First-principles data

Formula & Space group & Functional & Remark & Enthalpy of mixing ΔH$_{mix}$ with respect to pure Fd$\bar{3}$m silicon and Fd$\bar{3}$m carbon [meV/atom] \\
\hline
tetragonal SiC$_{3}$ & P$\bar{4}$m2 & MACE-MPA-0 (machine-learned potential) & doubtful: the cell and its end members may not have kept one structure & 428.4 \\